Simulation summary

## Rb₄RuO₄ (C2/m)
HSE06 results
shortest Ru–neighbor distance in the first coordination shell: 1.880 Å
maximum first-shell Ru–neighbour separation r_max: 1.880 Å

## Mo₂WRu₃Ni₆ (C2/m)
r2SCAN results
shortest Ru–neighbor distance in the first coordination shell: 2.558 Å
maximum first-shell Ru–neighbour separation r_max: 2.623 Å